Compound & System & Functional & Remark & Ground-state QTAIM charge of C [e] & net Bader charge of the core-ionized carbon atom, core-hole charge included [e] & Gain in QTAIM electron population of the adsorbate due to the core hole (exaggerates the charge transfer) \\
\hline
dried amorphous SiO2, with strained, exposed Si and 1.4 free OH per nm² & C atom (in C5H5; bonded to H and 2 C, and to Si of the surface) of reacted MgCp2 (split into C5H5Mg (on O) and C5H5 (on Si)), coverage 0.69 per nm² & r²SCAN on r²SCAN+rVV10 geometries & one small patch, and a learned potential made the glass; the surface is metastable, as it has a lower form; other products may be lower & -0.70 & -1.45 & 0.19 \\